compound; symmetry; theory; result
Hg4TlF5; P4/nmm, #129; r2SCAN with spin-orbit coupling; "spin splitting at the valence edge in r2SCAN 0.000 meV; Rashba coefficient of the valence edge in r2SCAN 0.00 eV Å; spin splitting at the conduction edge in r2SCAN 0.000 meV; Rashba coefficient of the conduction edge in r2SCAN 0.00 eV Å; valley splitting of the valence edge in r2SCAN 0.000 meV"
La2PbSe4; I-42d, #122; r2SCAN with spin-orbit coupling; "spin splitting at the valence edge in r2SCAN 0.000 meV; spin splitting at the conduction edge in r2SCAN 16 meV; valley splitting of the valence edge in r2SCAN 0.000 meV"
ordered Cs0.75Li0.25Sn; Cmcm, #63; r2SCAN with spin-orbit coupling; "spin splitting at the valence edge in r2SCAN 0.000 meV; Rashba coefficient of the valence edge in r2SCAN 0.00 eV Å; spin splitting at the conduction edge in r2SCAN 0.000 meV; Rashba coefficient of the conduction edge in r2SCAN 0.00 eV Å; valley splitting of the valence edge in r2SCAN 0.000 meV"
BiLu2LaO6; Pmc21, #26; r2SCAN with spin-orbit coupling; "spin splitting at the valence edge in r2SCAN 18 meV; Rashba coefficient of the valence edge in r2SCAN 0.15 eV Å; share of the valence edge's spins on one axis in r2SCAN 100 %; spin splitting at the conduction edge in r2SCAN 10 meV; Rashba coefficient of the conduction edge in r2SCAN 0.13 eV Å"
LaTeF; Pnma; r2SCAN with spin-orbit coupling; "spin splitting at the valence edge in r2SCAN 0.000 meV; Rashba coefficient of the valence edge in r2SCAN 0.00 eV Å; spin splitting at the conduction edge in r2SCAN 0.000 meV; Rashba coefficient of the conduction edge in r2SCAN 0.00 eV Å; valley splitting of the valence edge in r2SCAN 0.000 meV"
SnCsICl2; Cm, #8; r2SCAN with spin-orbit coupling; "spin splitting at the valence edge in r2SCAN 29 meV; Rashba coefficient of the valence edge in r2SCAN 0.95 eV Å; share of the valence edge's spins on one axis in r2SCAN 91 %; spin splitting at the conduction edge in r2SCAN 74 meV; Rashba coefficient of the conduction edge in r2SCAN 1.34 eV Å"
PdTl2Cl4; P4/mmm, #123; r2SCAN with spin-orbit coupling; "spin splitting at the valence edge in r2SCAN 0.000 meV; Rashba coefficient of the valence edge in r2SCAN 0.00 eV Å; spin splitting at the conduction edge in r2SCAN 0.000 meV; Rashba coefficient of the conduction edge in r2SCAN 0.00 eV Å; valley splitting of the valence edge in r2SCAN 0.000 meV"
AcHfF7; P21/m; r2SCAN with spin-orbit coupling; "spin splitting at the valence edge in r2SCAN 0.000 meV; Rashba coefficient of the valence edge in r2SCAN 0.00 eV Å; spin splitting at the conduction edge in r2SCAN 0.000 meV; Rashba coefficient of the conduction edge in r2SCAN 0.00 eV Å; valley splitting of the valence edge in r2SCAN 0.000 meV"
Mg2PbI6; R-3, #148; r2SCAN with spin-orbit coupling; "spin splitting at the valence edge in r2SCAN 0.000 meV; Rashba coefficient of the valence edge in r2SCAN 0.00 eV Å; spin splitting at the conduction edge in r2SCAN 0.000 meV; Rashba coefficient of the conduction edge in r2SCAN 0.00 eV Å; valley splitting of the valence edge in r2SCAN 0.000 meV"
Cs2CaMgBi2; Pccm; r2SCAN with spin-orbit coupling; "spin splitting at the valence edge in r2SCAN 0.000 meV; Rashba coefficient of the valence edge in r2SCAN 0.00 eV Å; spin splitting at the conduction edge in r2SCAN 0.000 meV; Rashba coefficient of the conduction edge in r2SCAN 0.00 eV Å; valley splitting of the valence edge in r2SCAN 0.000 meV"
TaSiCl8; Pm; r2SCAN with spin-orbit coupling; "spin splitting at the valence edge in r2SCAN 0.000 meV; Rashba coefficient of the valence edge in r2SCAN 0.01 eV Å; spin splitting at the conduction edge in r2SCAN 0.000 meV; Rashba coefficient of the conduction edge in r2SCAN 0.01 eV Å; valley splitting of the valence edge in r2SCAN 0.000 meV"
Ta4Rh5Sb5; I-4; r2SCAN with spin-orbit coupling; "spin splitting at the valence edge in r2SCAN 4 meV; Rashba coefficient of the valence edge in r2SCAN 0.12 eV Å; share of the valence edge's spins on one axis in r2SCAN 62 %; overall share of the valence edge's spins on one axis in r2SCAN 37 %; spin splitting at the conduction edge in r2SCAN 15 meV"